Calculated properties

the homogeneous gas reaction in which SnHCl$_3$ and BH$_3$ swap ligands to yield SnH$_2$Cl$_2$ and BH$_2$Cl was studied in ωB97X-D3(BJ), where its Sn-Cl distance (reacting bond in the first reactant) equals 2.29 Å, its Sn-Cl Mayer bond order (reacting bond in the first reactant) equals 1.01, its Hirshfeld charge on the Sn in the first reactant equals 0.55 e, its B-H distance (reacting bond in the second reactant) equals 1.20 Å, its B-H Mayer bond order (reacting bond in the second reactant) equals 0.98 and its Hirshfeld charge on the B in the second reactant equals 0.18 e.